Formula, Symmetry, Case, Theory, Remark, Substitution energy [eV]
Ti₃Ta₃Si₄, C2, "Ga incorporated on the Si sublattice (site 3 of 3), 1/12 substitution", PET-OMAD-S (machine-learned potential), -, 0.86
Sc₂TiRu₃Si₃, Cm, "Ni incorporated on the Si sublattice (next to 3 Ru, 4 Sc and 2 Ti), 1/9 substitution", DFT (r2SCAN), -, 1.50
HfZrCN, P4mm, "Sn substituting for Zr (next to 2 C and 4 N), 1 in 12", DFT (r2SCAN), -, 6.15
CaTiSb₂, R3m, "Lu incorporated on the Ca sublattice, 1/7 substitution", PET-OMAD-S (machine-learned potential), -, 0.24
Ta₃Cu, Pm-3n, "Nb incorporated on the Ta sublattice, 1/24 substitution", r²SCAN+SOC, doubtful: it includes the strain energy of another functional's geometry, -0.09
TiPdSi, Pnma, "Zr incorporated on the Ti sublattice, 1/8 substitution", hybrid DFT (HSE06), doubtful: it includes the strain energy of another functional's geometry, -0.43
gupeiite (triiron silicide), -, "Zr incorporated on the Fe sublattice (next to 4 Fe and 4 Si), 1/24 substitution", BEEF-vdW, doubtful: it includes the strain energy of another functional's geometry, 1.29
orthorhombic ruthenium diboride, -, "Ti incorporated on the Ru sublattice, 1/8 substitution", DFT (r2SCAN), -, -0.85
SrWO₄ (strontium tungstate), C2/c, "Ti incorporated on the W sublattice, 1/4 substitution", DFT (PBEsol), doubtful: two programs disagree under PBEsol, 3.11
TiNb₂Ru₄Al, R-3m, "Hg incorporated on the Al sublattice, 1/4 substitution", DFT (PBEsol), -, 2.27
Pb₆SSe₂Te₃, P3m1, "Sb incorporated on the Pb sublattice (site 1 of 6), 1/18 substitution", r²SCAN+rVV10, -, 1.73
CdI2-type hafnium disulfide, -, "Er incorporated on the Hf sublattice, 1/9 substitution", PET-OMat-S+D3(BJ) (machine-learned potential), -, 0.29
VNb4O12, P1, "Hf substituting for Nb (site 2 of 4), 1 in 8", MS-B86bl, doubtful: it includes the strain energy of another functional's geometry, -1.67
TeAsI, C2/m, "Se incorporated on the As sublattice, 1/12 substitution", rVV10, doubtful, 0.73
Ir₃Pt, C2/m, "Ni incorporated on the Pt sublattice, 1/9 substitution", MACE-MPA-0 (machine-learned potential), -, -0.24
BaSi₄O₉, P-6c2, "Pb incorporated on the Si sublattice (4-fold site), 1/8 substitution", SevenNet-0 (machine-learned potential), -, 7.17